{"compound": "beta-Ga2O3", "space_group": "C2/m, no. 12", "system": "Hg_Ga center, charge +1, spin 1, on the Ga site with 6 O at a mean 2.00 Å, about Cs symmetry, nucleus: Hg with 6 O at 2.09 to 2.20 Å, part of the defect and with the most spin", "method": "HSE06", "remark": "the isotropic part lacks core polarization", "isotropic hyperfine constant a_iso of mercury-199 [MHz]": -1707, "anisotropic ¹⁹⁹Hg hyperfine constant b (A∥ = a + 2b) [MHz]": -17.9}
{"compound": "argutite (GeO2)", "system": "Hg_Ge center, charge -1, spin 1/2, about D2h symmetry, nucleus: Hg with 6 O at 2.09 to 2.15 Å, part of the defect and with the most spin", "method": "r2SCAN on HSE06 geometries", "remark": "the isotropic part lacks core polarization", "isotropic hyperfine constant a_iso of mercury-199 [MHz]": -1101, "anisotropic ¹⁹⁹Hg hyperfine constant b (A∥ = a + 2b) [MHz]": -176}